r²SCAN gives SrCa2In2Ge (space group Cmcm) (remark: metallic, and in good metals electrons carry most of the heat) a bulk over shear modulus of 1.44, a longitudinal sound speed of 4.10 km/s, a transverse sound speed of 2.46 km/s, a mean sound speed of 2.72 km/s, a Debye temperature of 259 K and a minimum lattice thermal conductivity of 0.51 W/(m K).